Computed values

When HfNbCoSi2 (space group C2/m, monoclinic) is calculated with GGA-PBEsol, the formation enthalpy is -0.84 eV/atom.